With DFT (LDA), we obtain for a (100) slab of CoRh [Pmmn] (5.2 Å film) a surface energy of 3.05 J/m². Calculations on Sr2ZrPbO6 [Fm-3m] with DFT-PBE yield a volume of 15.2 Å³ per atom.